First-principles data

Task: estimate the HSE result for Pt₃Sb (I4/mmm) (r2SCAN structure).
Answer: mean Fermi velocity 5.79 ×10⁵ m/s

Task: estimate the r²SCAN result for L12 NbRu₃ (r2SCAN structure).
Answer: mean Fermi velocity 6.46 ×10⁵ m/s

Task: estimate the r²SCAN result for LaAl₂Ge₂ (P3̄m1) (r2SCAN structure).
Answer: mean Fermi velocity 7.23 ×10⁵ m/s

Q: What does GGA-PBEsol give for Mg₅Ga₂ (Ibam) (r2SCAN structure, axes c < a < b)?
A: The mean Fermi velocity is 8.22 ×10⁵ m/s.